{"formula": "Y2MgIr2", "sg": "Immm", "xc": "r²SCAN", "interband ε2 (3 eV)": 15, "interband ε2 (5 eV)": 6.4}
{"formula": "LaRhPdP2", "sg": "#129", "xc": "r²SCAN", "interband ε2 (0.5 eV)": 47, "interband ε2 (0.75 eV)": 30, "interband ε2 (1 eV)": 21, "interband ε2 (1.25 eV)": 19, "interband ε2 (1.5 eV)": 17, "interband ε2 (2 eV)": 11}
{"formula": "Ta4CoCu", "sg": "#124", "xc": "r²SCAN", "interband ε2 (0.5 eV)": 77, "interband ε2 (0.75 eV)": 54, "interband ε2 (1 eV)": 40, "interband ε2 (1.25 eV)": 35, "interband ε2 (1.5 eV)": 32, "interband ε2 (2 eV)": 23}
{"formula": "VFe3Ni4", "sg": "#139", "xc": "r²SCAN", "interband ε2 (0.5 eV)": 49, "interband ε2 (0.75 eV)": 34, "interband ε2 (1 eV)": 30, "interband ε2 (1.25 eV)": 35, "interband ε2 (1.5 eV)": 42, "interband ε2 (2 eV)": 42}